Computed values

Crystal & Space group & Case & Theory & Computed band gap [eV] \\
\hline
orthorhombic NiZn2 & Cmm2 & - & r²SCAN & 0.00 \\
tetragonal ordered MgTe0.2Se0.8 & I4/mmm & - & DD-r2SCANH with spin-orbit coupling & 2.57 \\
K4PbI6 & R-3c & - & r2SCAN+rVV10 & 3.59 \\
Sc4Hf3O12 & R3 & - & r²SCAN & 4.77 \\
triclinic PtMo15O47 & P1 & - & HSE06 & 1.93 \\
monoclinic ordered Sc2Te0.5S2.5 & C2 & - & r2SCANh & 1.95 \\
NaInTe2 & I-42d & no spin & r2SCAN+rVV10 & 1.75 \\
Ni3Al4O9 & Cm & - & HSE06 & 4.84 \\
NaInSiO3 & Cc & - & HSE06 & 1.70 \\
CdZnO2 & P41212 & - & HSE06 & 1.62 \\
orthorhombic Rb2CuTaSe4 & Fddd & - & r2SCAN+rVV10 & 1.78 \\
hexagonal ScPt3 & P63/mmc & - & r²SCAN & 0.00 \\